{"compound": "β-silver cadmium iodide", "space_group": "I4̄, no. 82", "method": "PBE", "volume [Å³/atom]": 39.9}
{"compound": "HfCu₂Tl₂O₄", "space_group": "C2/m, no. 12", "method": "r²SCAN+rVV10", "volume [Å³/atom]": 15.7}
{"compound": "Ni₂B₃S₃", "space_group": "R3̄, no. 148", "method": "PBE", "volume [Å³/atom]": 12.8}
{"compound": "iron digermanide", "space_group": "I4/mcm, no. 140", "method": "PBEsol", "volume [Å³/atom]": 13.7}
{"compound": "Li₃SbSe₄", "space_group": "P4̄3m, no. 215", "method": "HSE06", "volume [Å³/atom]": 25.2}
{"compound": "Be₄MoV", "space_group": "P6₃mc, no. 186", "method": "r2SCAN", "volume [Å³/atom]": 10.0}
{"compound": "Ti2TaSiC2", "space_group": "P63/mmc", "method": "r2SCAN", "volume [Å³/atom]": 12.3}
{"compound": "CuTi₂N", "space_group": "P6₃/mmc, no. 194", "method": "r²SCAN+rVV10", "volume [Å³/atom]": 12.3}